DFT results

Nb2V3Si4 in P21/c by r2SCAN → shear modulus 111 GPa, Young's modulus E 281 GPa, Poisson's ratio (μ) 0.27, volumetric mass density 5.97 g/cm^3, inverse volume compressibility 199 GPa, universal anisotropy 0.14
trigonal Cu2Mn2Ca3As4 in #164 by r2SCAN → mean atomic volume 20.6 Å³ per atom
tetragonal FePO4 in #82 by r²SCAN+U → enthalpy of formation -2.17 eV/atom; vs experimental value: FePO4 (phase not stated): formation enthalpy = -299.6 kcal/mol (298 K)
cubic CuPtZrMg in #216 by r2SCAN → real part of the dielectric function at 633 nm 3.5, dielectric loss factor ε″ at 633 nm wavelength 13
monoclinic Co2TlCsBr6 in #15 by r²SCAN+U+rVV10 → ⟨μ_spin(Co)⟩ including induced moments 3 μB
La5Zn2Te in I4/mcm by r2SCAN → K_0 40 GPa
SrPtSn2 in Cmcm by r2SCAN (remark: metallic, and in good metals electrons carry most of the heat) → Pugh's ratio B/G 2.70, longitudinal sound velocity 3.54 km/s, speed of sound (transverse waves) 1.76 km/s, mean sound velocity v_m 1.98 km/s, T_Debye 198 K, κ_min 0.44 W/m·K
SrAl2SiO6 in C2/c by r2SCAN → effective hole mass along a direction tilted 11° from the normal to the b–c plane 1.6 m_e, m* of holes at 11° from the c-axis 3.5 m_e, hole effective mass along b 6.7 m_e
RbInP2S7 in C2 by r²SCAN+rVV10 shifted to the HSE06 gap → direct absorption onset at α = 1 μm⁻¹ 3.34 eV, theoretical blueshift of the absorption onset from the bandgap 0.16 eV, direct absorption onset at α = 10 μm⁻¹ 3.64 eV, direct-transition absorption coefficient α(589 nm) 0.00 per μm, ideal solar conversion efficiency of a 0.5 micron thick PV cell without phonon-assisted absorption 2.1 %
tetragonal PdIrMgSc in #99 by r2SCAN → enthalpy of formation -0.84 eV/atom
cubic Pb4P6N12S in #217 by r2SCAN → Pugh's ratio B/G 2.44, longitudinal sound velocity 6.44 km/s, speed of sound (transverse waves) 3.31 km/s, mean sound velocity v_m 3.71 km/s, T_Debye 446 K, κ_min 1.2 W/m·K
Fe2Rh4ZnAl in P4/mmm by r2SCAN (remark: metallic, and in good metals electrons carry most of the heat) → Pugh's ratio B/G 1.93, longitudinal sound velocity 6.16 km/s, speed of sound (transverse waves) 3.41 km/s, mean sound velocity v_m 3.80 km/s, T_Debye 477 K, κ_min 1.3 W/m·K
cubic PdRhFeMg in #216 by r2SCAN → interband contribution to ε_2 at 0.5 eV 32, interband contribution to ε_2 at 0.75 eV 32, interband contribution to ε_2 at 1 eV 28, interband contribution to ε_2 at 1.25 eV 28, interband contribution to ε_2 at 1.5 eV 25, interband contribution to ε_2 at 2 eV 21
LaCo3B in Imma by r2SCAN → number of 5d electrons per lanthanum atom in filled states 2.3, occupied La 5d band center relative to the Fermi level -2.54 eV, number of 4f electrons per lanthanum atom in filled states 0.2, occupied La 4f band center relative to the Fermi level -1.80 eV, number of 3d electrons per cobalt atom in filled states 7.8, occupied Co 3d band center relative to the Fermi level -2.49 eV
tetragonal NpTe2 in #129 by r²SCAN+rVV10 → average atomic basin volume of neptunium from Bader analysis 22.6 Å^3, average atomic basin volume of tellurium from Bader analysis 33.6 Å^3
hexagonal Sn3Zr5N in #193 by r2SCAN → mean net atomic charge of Zr from Bader analysis 1.32 e, mean net atomic charge of Sn from Bader analysis -1.58 e, mean net atomic charge of N from Bader analysis -1.84 e